W at the (310)[001] Σ5 STGB of bcc Mo, substituting for Mo, 6.37 solute atoms per nm² | r²SCAN (remark: the solute's site lies off the boundary plane) | shortest W-Mo distance 2.64 Å | shortest W-W distance 3.15 Å | Bader charge of the W solute -0.11 e | expansion normal to the boundary, relative to the clean one 0.01 Å